Calculated properties

SiCl₃F adsorbed at the Ni-terminated (100) face of δ-Ni₂Si, with axes b < a < c by detailed balance with unit sticking on optB88-vdW//rev-vdW-DF2 (remark: the same calculation in rev-vdW-DF2 missed its lab check on binding energies) => log10 of the thermal desorption rate constant k_des in s⁻¹ at 200 °C 7.5, log10 of the thermal desorption rate constant k_des in s⁻¹ at 300 °C 9.1, log10 of the thermal desorption rate constant k_des in s⁻¹ at 400 °C 10.1
SiClI₃* on Si-terminated t-MoSi₂(112) by detailed balance with unit sticking on r²SCAN+rVV10//rev-vdW-DF2 (remark: the same calculation in rev-vdW-DF2 missed its lab check on binding energies; an adsorbate has partly split) => log10 of the thermal desorption rate constant k_des in s⁻¹ at 200 °C -3.0, log10 of the thermal desorption rate constant k_des in s⁻¹ at 300 °C 0.3, log10 of the thermal desorption rate constant k_des in s⁻¹ at 400 °C 2.6
Al(EtCp) adsorbed on Al/Ni-terminated NiAl(110) by detailed balance with unit sticking on RPBE//rev-vdW-DF2 (remark: the same calculation in rev-vdW-DF2 missed its lab check on binding energies) => log10 of the thermal desorption rate constant k_des in s⁻¹ at 200 °C 1.0, log10 of the thermal desorption rate constant k_des in s⁻¹ at 300 °C 3.9, log10 of the thermal desorption rate constant k_des in s⁻¹ at 400 °C 5.9
RuCl₂(CO)₃/Ru(0001) by detailed balance with unit sticking on optB88-vdW//rev-vdW-DF2 (remark: the same calculation in rev-vdW-DF2 missed its lab check on binding energies; some starts fell apart, so it may be short-lived) => log10 of the thermal desorption rate constant k_des in s⁻¹ at 200 °C -32.5, log10 of the thermal desorption rate constant k_des in s⁻¹ at 300 °C -23.7, log10 of the thermal desorption rate constant k_des in s⁻¹ at 400 °C -17.7